Calculated properties

We ran r2SCAN on decohesion at a (001) layer of tin atoms substituting for silicon in tetragonal molybdenum disilicide in I4/mmm (C11b structure, 2.44 Sn per nm² or 1 per 4 primitive cells of the plane, neutral cell, cut between atomic planes 1.33 Å apart, with Si outermost on both sides) and found that its unrelaxed separation energy at an opening displacement of 2.2 Å is 4.091 J m-2 and its unrelaxed cleavage energy at full separation is 4.429 J m-2.
When cleavage on the (001) plane of Bi2O2Se in I4/mmm (anti-ThCr2Si2-type structure, cut between atomic planes 1.81 Å apart, with Se outermost on one side and Bi on the other) is calculated with r2SCAN, the unrelaxed separation energy at an opening displacement of 1.05 Å is 1.152 J m-2, the unrelaxed separation energy at an opening displacement of 1.4 Å is 1.658 J m-2, the unrelaxed separation energy at an opening displacement of 1.9 Å is 2.244 J m-2, the unrelaxed separation energy at an opening displacement of 2.6 Å is 2.643 J m-2 and the unrelaxed separation energy at an opening displacement of 3.6 Å is 2.866 J m-2.
We ran r2SCAN on decohesion at a (100) layer of iridium atoms substituting for titanium in cubic titanium nitride in Fm-3m (2.79 Ir per nm² or 1 per 4 primitive cells of the plane, neutral cell, cut between atomic planes 2.12 Å apart, with Ti and N outermost on both sides) and found that its unrelaxed separation energy at an opening displacement of 2.2 Å is 2.797 J m-2 and its unrelaxed cleavage energy at full separation is 3.045 J m-2.
We ran r2SCAN on decohesion at a (100) layer of ruthenium atoms substituting for molybdenum in cubic molybdenum in Im-3m (2.52 Ru per nm² or 1 per 4 primitive cells of the plane, neutral cell, cut between atomic planes 1.58 Å apart) (remark: r2SCAN probably overstates the clean faces' magnetism) and found that its unrelaxed separation energy at an opening displacement of 0.25 Å is 0.376 J m-2, its unrelaxed separation energy at an opening displacement of 0.45 Å is 1.044 J m-2, its unrelaxed separation energy at an opening displacement of 0.65 Å is 1.829 J m-2, its unrelaxed separation energy at an opening displacement of 0.9 Å is 2.822 J m-2, its unrelaxed separation energy at an opening displacement of 1.4 Å is 4.478 J m-2 and its unrelaxed separation energy at an opening displacement of 2.2 Å is 5.995 J m-2.